DFT results

Crystal	Case	Functional	Remark	Energy at the top of the minimum-energy path relative to the unreacted neutral dangling bond and isolated HCl [eV]
unsaturated bond on a Ga atom bonded to three N atoms, close to the interface of SiO2 on the polar faces of GaN	0.7 Å into the GaN from interface 1, the Ga face, (0001), of GaN against SiO2, total charge 0, reaction: Ga• + HCl → Ga-Cl + H	hybrid DFT (HSE06)	one path at one site in one model; the released atom ends up bonded, not free; an end point may not be fully relaxed; more than one step, with one saddle converged; not checked against measurements	1.60